First-principles data

We ran DFT (r2SCAN) on Ca2GaAlO5 (space group Ima2) and found that its E_form is -2.98 eV atom⁻¹.
We ran DFT (r2SCAN) on LaCuSb2(107) (space group I4/mmm, tetragonal) and found that its surface energy σ is 0.77 J m-2.
When GaAlIr2Te8 (space group P2/m, monoclinic) is calculated with r2SCAN+D4, the bulk modulus B0 is 58 GPa.
When Li31MnPO7Cl16 (space group P4mm, tetragonal) is calculated with DFT (r2SCAN) (remark: the magnetic order is undecided), the net magnetization is 0.09 μB/atom.
We ran DFT (r2SCAN) on Cu7Al (space group Fm-3m, cubic) and found that its bulk modulus B0 is 156 GPa.
We ran DFT (r2SCAN) on strontium carbodiimide(001) (space group I4/mcm, tetragonal) and found that its surface energy σ is 0.79 J m-2.
We ran r2SCAN+rVV10 on K3TlNbO3F3 (space group Amm2, orthorhombic) and found that its density is 4.59 g/cc and its cohesive energy of the solid is 4.79 eV atom⁻¹.
When LiHgZnInSe2S2 (space group P1) is calculated with r2SCAN+rVV10, the E_form is -0.81 eV atom⁻¹.